## an isolated pair of neutral Sr and Pb atoms, lowest electronic state found, relative to the separate atoms
scalar-relativistic r²SCAN results
remark: not checked against measurements; lacks spin-orbit coupling, which matters here
V(r = 1.1 Å): 187.2 eV
V(r = 1.2 Å): 126.1 eV
V(r = 1.3 Å): 86.37 eV
V(r = 1.4 Å): 59.78 eV
V(r = 1.5 Å): 41.62 eV
V(r = 1.6 Å): 29.06 eV

## isolated system of one neutral ruthenium atom and one neutral iodine atom, lowest electronic state found, relative to the separate atoms
scalar-relativistic r²SCAN results
remark: not checked against measurements
V(r = 0.8 Å): 651.5 eV
V(r = 0.9 Å): 411.5 eV
V(r = 1 Å): 266.8 eV
V(r = 1.1 Å): 174.6 eV
V(r = 1.2 Å): 113.7 eV
V(r = 1.3 Å): 73.69 eV